## PdPtGe₂ (space group P2₁/m, monoclinic)
Eliashberg theory (on r2SCAN's linear response, with PBEsol's spin-orbit correction) results
linear specific heat coefficient γ_el (r2SCAN, incl. any SOC correction): 3.50 mJ/(mol K²)
superconducting transition temperature from anisotropic Eliashberg theory in r2SCAN, including any correction for spin-orbit coupling: 0.0 K
λ_e-ph: 0.36
isotropic Migdal–Eliashberg critical temperature: 0.0 K
product λ⟨ω²⟩ of EPC constant and mean square phonon frequency in r2SCAN, with any SOC correction: 77 meV²
logarithmic moment ω_log of the Eliashberg spectral function at the r2SCAN level, after any spin-orbit correction: 12.3 meV

## YGaN2 (space group Pmc21)
HSE06 results
calculated energy gap: 2.33 eV